First-principles data

Within HSE06-D3(BJ)//r2SCAN+rVV10, the reaction Si-H* + MoOCl4 → Si-MoOCl3* + HCl (ligand exchange on a hydrogen-ended surface) on Si(100)-(2×1), with one H on each dimer atom (1.18 nm² cell) (remark: not checked against measurements; a higher saddle may lie on the way; a more strongly bound state lies off this path; its electronic state is in doubt; the path was followed in a higher electronic state) is found to have an activation barrier relative to the adsorbed state of 0.88 eV and an overall barrier height, largest energy difference between any state and a later, higher one, counting desorption of 0.88 eV.

The reaction Ta(NtBu)(NMe2)3 → Ta(NtBu)(NMe2)2* + NMe2* (Ta(NtBu)(NMe2)3 = (tert-butylimido)tris(dimethylamido)tantalum) on bare Mo(110) (1.12 nm² cell) was studied in rev-vdW-DF2//r2SCAN+rVV10 (remark: r2SCAN+rVV10 missed its lab check on barriers), where its activation energy from the adsorbed state equals 0.23 eV and its transition-state energy referenced to the reactants at infinite separation equals -3.40 eV.

The reaction Cl* + H* → HCl(g) (recombinative desorption) at the two atoms of one dimer (Si-Cl and Si-H) on otherwise uncovered Si(001)-2×1 surface, one As atom buried just below the reacting site (surface supercell of 2.36 nm²) was studied in rev-vdW-DF2//r2SCAN+rVV10 (remark: r2SCAN+rVV10 missed its lab check on barriers; a lower path may exist; no saddle was found), where its reaction barrier equals 2.65 eV.

Within r2SCAN+rVV10, the reaction O-H* + SiH3(NiPr2) → O-SiH3* + HNiPr2 (first ligand exchange) on hydroxylated ZnO (wurtzite) (0001), 5.6 bridging OH/nm^2 (surface supercell of 1.08 nm²) (remark: this method missed its lab check on barriers; a barrierless path may exist; other bonds change too; the polar slab has an unscreened field) is found to have an activation barrier relative to the adsorbed state of 0.30 eV and an overall barrier height, largest energy difference between any state and a later, higher one, counting desorption of 1.35 eV.